First-principles data

amorphous SiO₂ with 4.1 OH/nm², inhibitor layer of ethanol (bound by EtOH + OH* → C2H5O* + H2O), 1.45 nm² periodic slab model | HSE06-D3(BJ)//r2SCAN+rVV10 (remark: r2SCAN+rVV10 missed its lab check on layers' densities and losses; one patch of a glass that a learned potential made; the slab has a lower form; this layer may not form) | saturation coverage, until sites run out or further molecules gain over 0.5 eV less than the first: 3.4 molecules per nm²